{"compound": "Ni3InP5", "space_group": "Pmn21", "method": "r²SCAN+rVV10", "density [g/cm³]": 5.61, "energy above competing phases [meV/atom]": 75, "cohesive energy [eV/atom]": 4.28, "states at Fermi level [per eV per atom]": 0.24}
{"compound": "AsSbZr", "space_group": "P4/nmm", "method": "r²SCAN+rVV10", "density [g/cm³]": 7.46, "energy above competing phases [meV/atom]": 87, "cohesive energy [eV/atom]": 4.76, "states at Fermi level [per eV per atom]": 0.42}
{"compound": "copper magnesium oxide (CuMgO2)", "space_group": "C2/m", "method": "r²SCAN+U", "gain of a spin spiral over the lowest collinear order [meV per magnetic atom]": 0.2}
{"compound": "Al5Ta4O9", "space_group": "P-3", "system": "no spin", "method": "r2SCAN", "density [g/cm³]": 8.73, "cohesive energy [eV/atom]": 6.72, "states at Fermi level [per eV per atom]": 0.251}
{"compound": "sodium gallium arsenide (Na3GaAs2)", "space_group": "Ibam", "method": "r2SCAN", "volume [Å³/atom]": 24}
{"compound": "sodium niobium oxide (Na4NbO5)", "space_group": "C2/c", "system": "start: HSE06", "method": "spin-polarised G0W0 from HSE06 (with r²SCAN+U's spin-orbit coupling added)", "splitting of the conduction edge between the spins by G0W0 from HSE06 with spin-orbit coupling [eV]": 3.69, "margin from the conduction edge up to the lowest empty d level by G0W0 from HSE06 with spin-orbit coupling [eV]": 3.67}
{"compound": "VCrPt4 intermetallic", "space_group": "Pmmn", "method": "PBEsol", "volume [Å³/atom]": 14}
{"compound": "calcium manganese bismuth nitride (Ca5MnBi2N2)", "space_group": "P4/mmm", "method": "r²SCAN+rVV10", "net magnetic moment [μB/atom]": 0.0}
{"compound": "ruthenium tantalum oxide (RuTaO5)", "space_group": "Pbam", "method": "r2SCAN", "bulk modulus [GPa]": 207}
{"compound": "Y2TiAl intermetallic", "space_group": "P21/m", "method": "r2SCAN", "formation energy [eV/atom]": -0.2}
{"compound": "cobalt iridium oxide (CoIr2O4)", "space_group": "Fd-3m", "method": "r²SCAN+U", "volume [Å³/atom]": 12}
{"compound": "lithium cadmium germanide (Li2CdGe)", "space_group": "P63/mmc", "method": "r²SCAN+D4", "formation energy [eV/atom]": -0.3}
{"compound": "sodium iron osmium oxide (Na4Fe3OsO12)", "space_group": "P-1", "method": "r²SCAN+U", "formation energy [eV/atom]": -1.4}
{"compound": "Cu2Ge2RhSi2Ti2", "space_group": "Cmcm", "method": "r2SCAN", "volume [Å³/atom]": 14}
{"compound": "strontium zirconium selenide (Sr3ZrSe5)", "space_group": "C2/m", "method": "r2SCAN", "formation energy [eV/atom]": -2.1}
{"compound": "scandium chromium arsenide (ScCr3As3)", "space_group": "R3m", "method": "r²SCAN+rVV10", "formation energy [eV/atom]": -0.5}